Computed values

* bixbyite diindium trioxide (Ia-3), F(i)-F(O) pair, charge +1, spin 1/2, about C1 symmetry, nucleus: In with 5 O at 2.10 to 2.23 Å and 1 F at 2.16 Å, 2.23 Å from the atom with the most spin: HSE06 hybrid DFT (remark: the isotropic part lacks core polarization) smallest-magnitude principal component of the indium-115 hyperfine interaction -143 MHz, A(¹¹⁵In) principal value (second largest in magnitude) -157 MHz, ¹¹⁵In hyperfine A-tensor eigenvalue with the largest absolute value -159 MHz
* InGaZnO4 (P2/m), interstitial N, Ga and Zn ordered in rows, charge +2, spin 1/2, about Cs symmetry, nucleus: In with 6 O at 2.10 to 2.39 Å, 3.07 Å from the atom with the most spin, mean of 2 alike: HSE06 hybrid DFT (remark: the isotropic part lacks core polarization) smallest-magnitude principal component of the indium-115 hyperfine interaction 46.8 MHz, A(¹¹⁵In) principal value (second largest in magnitude) 47.5 MHz, ¹¹⁵In hyperfine A-tensor eigenvalue with the largest absolute value 56.6 MHz